O in-diffusion at Al/Sc-terminated Al₃Sc(111), O_ads → O_sub for the weakest-bound of 4 adatoms per cell (4.6 atoms nm⁻²), minimum-energy sites, subsurface site taken within the first 2.15 Å, coadsorbates staying on the surface by r2SCAN+rVV10 + harmonic transition-state theory on rescaled rev-vdW-DF2 geometries and vibrations (remark: not checked against measurements) => log₁₀[k(200 °C)/s⁻¹] 3.8, log₁₀[k(300 °C)/s⁻¹] 5.4, log₁₀[k(400 °C)/s⁻¹] 6.5
gaseous SeCl(OiPr), name: chloro(isopropoxo)selenium by binary-encounter-Bethe (BEB) theory on Hartree-Fock orbitals with an ωB97M-V threshold (remark: not checked against measurements) => maximum total ionisation cross section by electron impact 15.9 Å², electron energy at the ionization cross section maximum 75 eV
monoclinic (P21/c) HfO2 with Al on 3.12% of the cation sites, Gd on 3.12% of the cation sites and compensating vacancies on 1.56% of the O sites, stress-free, one quasi-random Hf30AlGdO63 cell by r²SCAN (remark: not checked against measurements) => total energy relative to the ferroelectric orthorhombic phase (Pca21) -56.1 meV per formula unit
amorphous In-Ga-Zn-O (In:Ga:Zn = 1:3:6), Zn atom (bonded to 4 O; 2.74 Å from the defect) at interstitial H (charge -1; as a hydroxyl; nearest metals Zn at 2.4 Å, Zn at 2.4 Å, Zn at 2.6 Å, Zn at 2.7 Å and In at 2.7 Å) by r²SCAN (remark: such values missed their lab check; a learned potential made the glass; it may ionize in a larger cell; metals trap two of the electrons, and in HSE06 such forms are almost never as stable as charge +1) => C_Q(⁶⁷Zn) 33.9 MHz, EFG asymmetry parameter η 0.62
OH_ads → H_ads + O_ads on the (111) surface of molybdenum by harmonic transition-state theory on r2SCAN+rVV10//rev-vdW-DF2 (remark: the same calculation in rev-vdW-DF2 missed its lab check on barriers) => log10 k_fwd (s⁻¹) at 200 °C 4.5, log10 k_fwd (s⁻¹) at 300 °C 6.0, log10 k_fwd (s⁻¹) at 400 °C 7.1, log10 of the reverse rate constant in s⁻¹ at 300 °C, per site at unit coverages -0.3
formation of HiPr-amd* and CH₃CH₂O* from iPr-amd* and CH₃CH₂OH* on the Co(0001) facet, HiPr-amd: N,N'-diisopropylacetamidine, iPr-amd: N,N'-diisopropylacetamidinate by r2SCAN+rVV10//rev-vdW-DF2 (remark: the same calculation in rev-vdW-DF2 missed its lab check) => Ea relative to separately adsorbed reactants 0.22 eV
O adatom on free-standing monolayer SnSe (puckered) by rev-vdW-DF2 (remark: the same atoms are lower as another defect; depends on the cell's size; not checked against measurements) => formation energy for charge state q = 0, with O₂ gas as the source -0.66 eV
wurtzite ZnO in P6₃mc, #186, (N_O + V_Zn) complex, charge +1, spin 1, about C1 symmetry, nucleus: O with 4 Zn at 1.93 to 2.00 Å, 3.18 Å from the atom with the most spin by HSE => smallest-magnitude principal value of the ¹⁷O hyperfine tensor -2.42 MHz, ¹⁷O principal hyperfine coupling constant (middle by magnitude) -2.45 MHz, principal component of A(¹⁷O) with the largest absolute value -6.78 MHz, core-polarization contribution to the ¹⁷O isotropic hyperfine coupling constant 1.00 MHz